Calculated properties

hydrolytic cleavage of the yttrium–oxygen bond of the Y$_{2}$O$_{3}$ model compound Y(OH)$_{2}$(H$_{2}$O)-OY(OH)$_{2}$(H$_{2}$O) by H$_{3}$O⁺ in aqueous acid (3 additional explicit water molecules, 1 M etchant, hydrolysis) was studied in B3LYP-D4/C-PCM (remark: this method missed its lab check; the metal has fewer neighbors than in many solids, so may react far more easily than its film; the metal may hold too few waters; ωB97M-V's barriers on metals are below measured ones; forms with a further bridge, which can be much lower, were left out), where its free-energy increase ΔG at 25 °C between the two states identified by ωB97M-V as setting the barrier equals 36.6 kJ mol⁻¹.
Within B3LYP-D4/C-PCM, the aqueous-phase hydrolysis of the Ge-O linkage by water in the Ge(SiH$_{3}$)$_{3}$-OH cluster representing SiGe (3 additional explicit water molecules, pure water, direct pathway without an adduct) (remark: this method missed its lab check) is found to have a free-energy increase ΔG at 25 °C between the two states identified by ωB97M-V as setting the barrier of 100.1 kJ mol⁻¹.
In–As bond cleavage in In(OH)$_{2}$(H$_{2}$O)-AsH$_{2}$ (a cluster model of InAs) by OH⁻ in aqueous solution (6 additional explicit water molecules, 1 M etchant, hydrolysis) was studied in B3LYP-D4/C-PCM (remark: this method missed its lab check; the metal has fewer neighbors than in many solids, so may react far more easily than its film; the metal may hold too few waters; ωB97M-V's barriers on metals are below measured ones), where its free-energy increase ΔG at 25 °C between the two states identified by ωB97M-V as setting the barrier equals 119.2 kJ mol⁻¹.
Within B3LYP-D4/C-PCM, the aqueous cleavage of the Zn-O bond of Zn(OH)(H2O)2-OSn(OH)3 (a cluster model of an oxide of In, Ga, Zn or Sn, such as IGZO or ITO) by HF2⁻ (3 further explicit waters, etchant at 1 mol/L, a path on which the metal first binds the new group) (remark: this method missed its lab check; the metal has fewer neighbors than in many solids, so may react far more easily than its film; the metal may hold too few waters; ωB97M-V's barriers on metals are below measured ones; forms with a further bridge, which can be much lower, were left out) is found to have a free-energy increase ΔG at 25 °C between the two states identified by ωB97M-V as setting the barrier of 35.2 kJ mol⁻¹.
the aqueous oxidation of the Ge-Ge bond of Ge(OGeH3)2(GeH3)-GeH3 (a cluster model of germanium under its native oxide) by HO2⁻ (reactants plus 3 explicit H2O, etchant conc. 1 M, multistep oxidative route) was studied in B3LYP-D4/C-PCM (remark: this method missed its lab check; ωB97M-V's barriers for Ge and SiGe are far above those from measured etch rates), where its free-energy increase ΔG at 25 °C between the two states identified by ωB97M-V as setting the barrier equals 61.6 kJ mol⁻¹.
Within B3LYP-D4/C-PCM, the aqueous cleavage of the Al-N bond of Al(NH2)2(NH3)-NHAl(NH2)2(NH3) (a cluster model of AlN) by HF (3 further explicit waters, etchant at 1 mol/L, a path on which the metal first binds the new group) (remark: this method missed its lab check; the metal has fewer neighbors than in many solids, so may react far more easily than its film; the metal may hold too few waters; ωB97M-V's barriers on metals are below measured ones; forms with a further bridge, which can be much lower, were left out) is found to have a free-energy increase ΔG at 25 °C between the two states identified by ωB97M-V as setting the barrier of 45.4 kJ mol⁻¹.
Within B3LYP-D4/C-PCM, Y–O bond cleavage by F⁻ in the yttrium silicate cluster model Y(OH)$_{2}$(H$_{2}$O)-OSi(OH)$_{3}$ in aqueous solution (with 3 extra explicit water molecules and 1 M etchant, route where the new group first attaches to the metal) (remark: this method missed its lab check; the metal has fewer neighbors than in many solids, so may react far more easily than its film; the metal may hold too few waters; ωB97M-V's barriers on metals are below measured ones; forms with a further bridge, which can be much lower, were left out) is found to have a free-energy increase ΔG at 25 °C between the two states identified by ωB97M-V as setting the barrier of 31.8 kJ mol⁻¹.
the germanium-silicon bond oxidation reaction between HO$_{2}$⁻(aq) and Ge(OSiH$_{3}$)$_{3}$-SiH$_{3}$ (cluster representation of SiGe with its native oxide on top) (reactants plus 3 explicit H2O, etchant conc. 1 M, multistep oxidative route) was studied in B3LYP-D4/C-PCM (remark: this method missed its lab check; another path, with a much lower barrier, may be taken instead; ωB97M-V's barriers for Ge and SiGe are far above those from measured etch rates), where its free-energy increase ΔG at 25 °C between the two states identified by ωB97M-V as setting the barrier equals 49.5 kJ mol⁻¹.